Calculated properties

formula; case; functional; remark; magnitude of the difference between its faces' vacuum levels [eV]; change in ionisation energy from the bare film (from the bulk band edge, mean of both faces) [eV]
unsupported (11-20) film of hexagonal (P-3m1) La2O3, 8 cation layers thick; indexing cell 3.9 Å × 3.9 Å × 6.1 Å, H2O uptake of 4 per 41 Å² per side; r2SCAN+rVV10; "not checked against measurements; some molecules are loosely bound and turn easily; sensitive to the arrangement of H"; 0.18; 1.16